Within DFT (r2SCAN), Ga4Al2BP7 [R3m] is found to have an electron effective mass m* of 0.23 mₑ. Within DFT (r2SCAN), ordered In0.2Al0.8Sb [I-4] (remark: doubtful) is found to have an electron effective mass m* of 0.17 mₑ. BaMgLa2O5 [Immm] was studied in vdW-DF-cx, where its electron effective mass m* equals 0.85 mₑ. Na2BaP2 [I4/mmm] was studied in DFT (r2SCAN), where its electron effective mass m* equals 0.42 mₑ. AgZnVO4 [I-4] was studied in DFT-PBEsol, where its electron effective mass m* equals 1.35 mₑ. ScAsO3 [R3m] was studied in hybrid DFT (HSE06), where its electron effective mass m* equals 0.95 mₑ. In3P2Sb [Cm] was studied in hybrid DFT (HSE06) (remark: doubtful: the gap is so narrow that the bands may be inverted), where its electron effective mass m* equals 0.05 mₑ. In2Al5P7 [R3m] was studied in GAM, where its electron effective mass m* equals 0.40 mₑ. Within EV93, RbScTe2 [P63/mmc] is found to have an electron effective mass m* of 0.74 mₑ. MgCd2Hg3Te6 [P3m1] was studied in DFT (r2SCAN) (remark: doubtful: the gap is so narrow that the bands may be inverted), where its electron effective mass m* equals 0.03 mₑ. SnGe3Se3Te [Pm] was studied in MS1, where its electron effective mass m* equals 0.49 mₑ. Within DFT-PBEsol, K2PbBr4 [C2/m] is found to have an electron effective mass m* of 0.59 mₑ. CaCdBr2 [R-3m] was studied in DFT (r2SCAN), where its electron effective mass m* equals 0.40 mₑ. K2SF6 [Fm-3m] was studied in DFT-PBEsol, where its electron effective mass m* equals 1.40 mₑ. Within mBJ, NaInO2 [R-3m] is found to have an electron effective mass m* of 0.43 mₑ. Within DFT (r2SCAN), RbKAg2Te2 [P-3m1] is found to have an electron effective mass m* of 0.11 mₑ.